hexagonal Sc3CoAl3Si2 (P-62m, No. 189) / DFT-r2SCAN / crystallographic density Dx: 3.721 g/cm^3 / average nearest-neighbor distance ⟨dNN⟩: 2.574 Å / lattice parameter a: 6.561 Å / c-axis length: 3.961 Å / average bond length from Si to its 9 closest atoms: 2.730 Å
cubic Ni2CuAl (Fm-3m, No. 225) / DFT-r2SCAN / crystallographic density Dx: 7.672 g/cm^3 / average nearest-neighbor distance ⟨dNN⟩: 2.445 Å / lattice parameter a: 5.646 Å / d_min(Ni–any atom): 2.445 Å
rhombohedral Ga5NP4 (R3m, No. 160) / DFT-r2SCAN / crystallographic density Dx: 4.382 g/cm^3 / average nearest-neighbor distance ⟨dNN⟩: 2.234 Å / lattice parameter a: 3.739 Å / c-axis length: 45.70 Å / average distance from the Ga site to its first coordination shell: 2.285 Å
tetragonal HfZrGe2O8 (I-4m2, No. 119) / DFT-r2SCAN / crystallographic density Dx: 6.426 g/cm^3 / average nearest-neighbor distance ⟨dNN⟩: 1.806 Å / lattice parameter a: 6.692 Å / c-axis length: 6.267 Å / average bond length from Zr to its 8 closest atoms: 2.215 Å / average bond length from Hf to its 8 closest atoms: 2.204 Å